cubic ordered Cd0.75Zn0.25Te (space group P-43m, No. 215) | r²SCAN+rVV10 | elongation of the equilibrium shape: 1 | flatness of the equilibrium shape: 1 | share of the equilibrium shape on its main form of face: 96 % | mean surface energy of the equilibrium shape: 0.39 J/m² | formation energy of a 5 nm particle: -0.410 eV per atom | sphericity of the equilibrium shape: 0.92
Sr3Au2Zn3 (space group Cmcm) | r²SCAN+rVV10 | elongation of the equilibrium shape: 1.09 | flatness of the equilibrium shape: 1.11 | share of the equilibrium shape on its main form of face: 19 % | mean surface energy of the equilibrium shape: 0.78 J/m² | formation energy of a 5 nm particle: -0.325 eV per atom | sphericity of the equilibrium shape: 0.95
CsPaO3 (space group Fd-3m) | r2SCAN | elongation of the equilibrium shape: 1 | flatness of the equilibrium shape: 1 | share of the equilibrium shape on its main form of face: 87 % | mean surface energy of the equilibrium shape: 0.78 J/m² | formation energy of a 5 nm particle: -3.177 eV per atom | sphericity of the equilibrium shape: 0.93
triclinic SrBi2B4O10 (space group P-1, No. 2) | r2SCAN | elongation of the equilibrium shape: 1.04 | flatness of the equilibrium shape: 1.36 | share of the equilibrium shape on its main form of face: 23 % | mean surface energy of the equilibrium shape: 0.60 J/m² | formation energy of a 5 nm particle: -2.323 eV per atom | sphericity of the equilibrium shape: 0.89
orthorhombic RhPd3Si2 (rhodium palladium silicide) (space group Pmc21, No. 26) | r2SCAN | elongation of the equilibrium shape: 1.01 | flatness of the equilibrium shape: 1.12 | share of the equilibrium shape on its main form of face: 30 % | mean surface energy of the equilibrium shape: 1.66 J/m² | formation energy of a 5 nm particle: -0.552 eV per atom | sphericity of the equilibrium shape: 0.95
cubic ScHf3N4 (scandium hafnium nitride) (space group Pm-3m, No. 221) | r2SCAN | elongation of the equilibrium shape: 1 | flatness of the equilibrium shape: 1 | share of the equilibrium shape on its main form of face: 100 % | mean surface energy of the equilibrium shape: 1.62 J/m² | formation energy of a 5 nm particle: -1.833 eV per atom | sphericity of the equilibrium shape: 0.81
Ba3Ge2N2 (space group P21/m) | r²SCAN+rVV10 | elongation of the equilibrium shape: 1.24 | flatness of the equilibrium shape: 1.01 | share of the equilibrium shape on its main form of face: 21 % | mean surface energy of the equilibrium shape: 0.75 J/m² | formation energy of a 5 nm particle: -0.655 eV per atom | sphericity of the equilibrium shape: 0.94
trigonal Li2Pt2Ti2O9 (lithium platinum titanium oxide) (space group P-3c1, No. 165) | r2SCAN (remark: with most of the surface rearranged) | elongation of the equilibrium shape: 1 | flatness of the equilibrium shape: 1.02 | mean surface energy of the equilibrium shape: 1.37 J/m² | formation energy of a 5 nm particle: -1.895 eV per atom | sphericity of the equilibrium shape: 0.95 | share of the equilibrium shape on {0001}: 0.0 %
monoclinic Sr7Sn10As12 (strontium tin arsenide) (space group C2/m, No. 12) | r²SCAN+rVV10 | elongation of the equilibrium shape: 1.02 | flatness of the equilibrium shape: 1.52 | share of the equilibrium shape on its main form of face: 34 % | mean surface energy of the equilibrium shape: 0.48 J/m² | formation energy of a 5 nm particle: -0.633 eV per atom | sphericity of the equilibrium shape: 0.84
Zr3AlC2 MAX phase | r2SCAN | elongation of the equilibrium shape: 1.07 | flatness of the equilibrium shape: 1 | share of the equilibrium shape on its main form of face: 49 % | mean surface energy of the equilibrium shape: 2.02 J/m² | formation energy of a 5 nm particle: -0.593 eV per atom | sphericity of the equilibrium shape: 0.93
tetragonal YPd5Si (yttrium palladium silicide) (space group P4/mmm, No. 123) | r2SCAN | elongation of the equilibrium shape: 1 | flatness of the equilibrium shape: 1.01 | share of the equilibrium shape on its main form of face: 35 % | mean surface energy of the equilibrium shape: 1.68 J/m² | formation energy of a 5 nm particle: -0.623 eV per atom | sphericity of the equilibrium shape: 0.96
In19As14Te7 (space group P31m) | r²SCAN+rVV10 | elongation of the equilibrium shape: 1 | flatness of the equilibrium shape: 1.02 | share of the equilibrium shape on its main form of face: 41 % | mean surface energy of the equilibrium shape: 0.60 J/m² | formation energy of a 5 nm particle: -0.209 eV per atom | sphericity of the equilibrium shape: 0.93
Cu3PO4 (space group P-3m1) | r2SCAN | elongation of the equilibrium shape: 1 | flatness of the equilibrium shape: 2.01 | share of the equilibrium shape on its main form of face: 52 % | mean surface energy of the equilibrium shape: 0.28 J/m² | formation energy of a 5 nm particle: -1.227 eV per atom | sphericity of the equilibrium shape: 0.79
rhombohedral intermetallic Y2ThIr9 (space group R-3m, No. 166) | r2SCAN | elongation of the equilibrium shape: 1.02 | flatness of the equilibrium shape: 1 | share of the equilibrium shape on its main form of face: 20 % | mean surface energy of the equilibrium shape: 2.16 J/m² | formation energy of a 5 nm particle: -0.400 eV per atom | sphericity of the equilibrium shape: 0.97
orthorhombic Ba4Nb14O23 (barium niobium oxide) (space group Cmmm, No. 65) | r2SCAN | elongation of the equilibrium shape: 1.22 | flatness of the equilibrium shape: 1.26 | share of the equilibrium shape on its main form of face: 27 % | mean surface energy of the equilibrium shape: 1.21 J/m² | formation energy of a 5 nm particle: -2.609 eV per atom | sphericity of the equilibrium shape: 0.86
trigonal V13S24 (vanadium sulfide) (space group P-31m, No. 162) | r2SCAN | elongation of the equilibrium shape: 1 | flatness of the equilibrium shape: 1.73 | share of the equilibrium shape on its main form of face: 50 % | mean surface energy of the equilibrium shape: 0.31 J/m² | formation energy of a 5 nm particle: -1.024 eV per atom | sphericity of the equilibrium shape: 0.87